| crystal | space group | system | functional | remark | result | experimental value |
|---|---|---|---|---|---|---|
| Al1 Ni1 Ru1 Ta1 | P4mm | - | PBEsol | - | lowest zone-centre optic mode frequency (negative when imaginary) 134.1 cm-1 | - |
| RbN3 | P4/mmm | - | PBE0 | - | computed Eg 5.76 eV | - |
| C2 Ti1 W1 | Pmm2 | - | revPBE | doubtful: it includes the strain energy of another functional's geometry | E_f -0.11 eV/atom | - |
| Nb2 Ta1 | I4/mmm | - | PBEsol | - | density 11.56 g cm⁻³; mean nearest-neighbour distance 2.828 Å; lattice constant a 3.273 Å; cell parameter along the c axis 9.832 Å; average distance from the Nb site to its 8 nearest neighbors 2.832 Å | - |
| B2AsSb | P-4m2 | - | GW (G0W0@PBE) | - | computed smallest valence-to-conduction band gap at the same k-point 1.357 eV | - |
| defect chalcopyrite CdGa₂Se₄ | I-4 | - | PBEsol | - | density 5.329 g cm⁻³; mean nearest-neighbour distance 2.454 Å; lattice constant a 5.729 Å; cell parameter along the c axis 10.78 Å; average distance from the Se site to its 3 nearest neighbors 2.495 Å | density = 5.32 g/cm³ (defect chalcopyrite), a = 5.7 Å (thiogallate type (defect chalcopyrite)) |
| cubic BAs | F-43m | uniaxial ε_[111] = +3.6%, ε⊥ = 0 | GFN1-xTB (tight binding) | - | energy relative to the unstrained structure 17.74 meV/atom; uniaxial stress (tension positive) 11.63 GPa | - |
| antifluorite Li2Te | Fm-3m | +1.2% uniaxial strain along [111] | GW (G0W0@PBE) | - | computed smallest valence-to-conduction band gap at the same k-point 4.554 eV | - |